Cu1 Rh2 Si1 in No. 225, Zn atom occupying a Cu lattice site (Zn(Cu)), sublattice concentration 1/8 / r2SCAN+rVV10 / N(E) within ~0.4 eV of EF: 0.349 states/eV per atom
4Hc-tantalum diselenide / r2SCAN+rVV10 / N(E) within ~0.4 eV of EF: 0.633 states/eV per atom
BaPt2Al2 in I4/mmm / WC (remark: doubtful: it includes the strain energy of another functional's geometry) / ΔHf: -0.92 eV/atom
dimanganese boride (Mn2B) in No. 140 / DFT (PBEsol) / N(E) within ~0.4 eV of EF: 0.949 states/eV per atom
Cd3SnTe4 in I-42m, neutral Cd vacancy (site 2 of 2), 32-atom cell / r2SCAN meta-GGA / mean outward relaxation of the nearest neighbours around the defect: -0.120 angstrom / greatest distance moved by any host atom: 0.267 angstrom
Ni1 Sb7 Te6 in No. 1, middle pair / r2SCAN meta-GGA (remark: doubtful: it includes the strain energy of another functional's geometry) / pair interaction energy E_int (negative values indicate attraction): -0.571 eV
stannite copper cadmium tin sulfide in No. 121, Nb atom occupying a Cd lattice site (Nb(Cd)), sublattice concentration 1/4 / r2SCAN meta-GGA / R at 589 nm: 26.68 % / refractive index at 589 nm: 2.754 / extinction coefficient at 589 nm: 0.966 / refractive index at 193 nm: 2.066 / extinction coefficient at 193 nm: 1.768
La3RhPt2In3 in P31m, Sn substituting for In, 1 in 9 / PBEsol+DMFT / max. long-lived d moment (PM state): 0.059 μB / largest instantaneous d-shell moment m_inst: 1.159 μB
palladium silicide (Pd2Si) in No. 157, Bi atom occupying a Pd lattice site (Bi(Pd)) (4-fold site), sublattice concentration 1/18 / HSE06 hybrid DFT / N(E) within ~0.4 eV of EF: 0.201 states/eV per atom
Ir3 Ni1 in No. 139 / r2SCAN meta-GGA / volume per atom: 13.4 Å³/atom
Ag2 Hg1 S4 Si1 in No. 31, Au atom occupying a Hg lattice site (Au(Hg)), sublattice concentration 1/4 / r2SCAN meta-GGA / substitution energy E_sub: 1.15 eV
As1 Rh1 V1, slab cut parallel to the (100) plane, approx. thickness 12 Å, P instead of the outermost As / DFT (PBEsol) / N(E) within ~0.2 eV of EF: 0.690 states/eV per atom / spin polarization ratio near the Fermi energy: 14.87 % / largest local magnetic moment (spin contribution): 0.899 μB